DFT results

When Pd hopping between interstitial positions in Mo3Si in #223 is calculated with DFT (r2SCAN) (remark: not checked against measurements), the E_m (3D) is 1.37 eV and the transition-state solution energy of Pd, highest saddle, vs. elemental bulk Pd is 7.43 eV.
When Si vacancy diffusion in RuSi in #221 (native-atom diffusion, not impurity diffusion) is calculated with DFT (r2SCAN) (remark: not checked against measurements; activation energies built on it missed their lab check), the E_m (3D) is 1.91 eV.
When Rh hopping between interstitial positions in TiN in #225 is calculated with PBEsol on r2SCAN geometries (remark: not checked against measurements), the E_m (3D) is 0.54 eV and the transition-state solution energy of Rh, highest saddle, vs. elemental bulk Rh is 10.09 eV.
When Zn hopping between interstitial positions in Nb in #229 is calculated with RPBE on r2SCAN geometries (remark: not checked against measurements; activation energies built on it missed their lab check), the E_m (3D) is 0.12 eV.
We ran DFT-PBEsol on diffusion of the Ta vacancy along the (10-13) twin boundary in WC-type TaN (remark: not checked against measurements) and found that its ΔE_m ([1-210]) is 2.41 eV, its ΔE_m ([30-3-2]) is 3.49 eV, its lowest activation energy for migration along the boundary minus that in the bulk is 0.53 eV and its migration barrier in the easiest direction minus the bulk's, plus the segregation energy is -0.78 eV.
When La diffusion by exchange with a vacancy in Os in #194 (substitutional on the Os site, paired with V_Os) is calculated with RPBE on r2SCAN geometries (remark: not checked against measurements), the migration barrier within the (001) plane is 3.79 eV and the upper bound on the barrier to 3D long-range migration, E_m is 3.92 eV.
We ran hybrid DFT (HSE06) on Ag hopping between interstitial positions in alpha-quartz GeO2 (path: the lowest for long-range travel along one line, charge +1) (remark: not checked against measurements) and found that its barrier height for migration is 0.08 eV, its pressure derivative of the migration barrier, dE_m/dP is 4.5 Å³, its dE_m/dε for in-plane biaxial strain, (001) plane (ε > 0 in tension) is -27 meV/%, its smallest signed change in migration barrier per unit tensile strain over all orientations, uniaxial stress along [100] is -51 meV/% and its maximum strain derivative of the migration barrier over orientations, uniaxial stress along [100] (tensile strain positive) is 10 meV/%.
When Rh diffusion by exchange with a vacancy in Al3Ni2 in #164 (substitutional on the Al site, paired with V_Al) is calculated with PBEsol on r2SCAN geometries (remark: not checked against measurements; activation energies built on it missed their lab check), the migration barrier within the (001) plane is 1.47 eV, the upper bound on the barrier to 3D long-range migration, E_m is 1.75 eV and the highest transition-state energy among the impurity hops, referenced to the ground-state impurity–vacancy complex is 1.52 eV.
We ran RPBE on diffusion of the interstitial O along the coincidence interface of Si-terminated CoSi2(111) with β-Si3N4(0001) (4:1 coincidence cell, rotation angle 0°, Si3N4 strained by -1.2% and -1.2%) (remark: the same calculation in r2SCAN missed its lab check; an idealized interface; depends on the coverage, as the cell is narrow) and found that its ΔE_m ([-101]) is 2.58 eV, its ΔE_m ([1-21]) is 2.58 eV, its lowest activation energy for migration along the boundary minus that in the bulk is 1.70 eV and its migration barrier in the easiest direction minus the bulk's, plus the segregation energy is -0.47 eV.
We ran optB86b-vdW on r2SCAN geometries on Ti diffusion by exchange with a vacancy in Al2Pt in #225 (substitutional on the Al site, paired with V_Al) (remark: not checked against measurements; activation energies built on it missed their lab check) and found that its E_m (3D) is 1.08 eV and its highest transition-state energy among the impurity hops, referenced to the ground-state impurity–vacancy complex is 0.97 eV.
We ran DFT (r2SCAN) on Ru diffusion by exchange with a vacancy in HfC in #225 (substitutional on the C site, paired with V_C) (remark: not checked against measurements; activation energies built on it missed their lab check) and found that its E_m (3D) is 2.84 eV and its highest transition-state energy among the impurity hops, referenced to the ground-state impurity–vacancy complex is 0.42 eV.
We ran r2SCAN+rVV10 on diffusion of the pair of substitutional S and a vacancy on Al sites along the coincidence interface of Al3Sc(111) with two sheets of graphene (graphene strained by 1.8% and 1.8% to fit a 3:16 surface-cell match at 30° rotation) (remark: the same calculation in r2SCAN missed its lab check; an idealized interface) and found that its ΔE_m ([10-1]) is 1.56 eV, its ΔE_m ([-12-1]) is 1.56 eV, its lowest activation energy for migration along the boundary minus that in the bulk is 0.15 eV and its migration barrier in the easiest direction minus the bulk's, plus the segregation energy is -2.05 eV.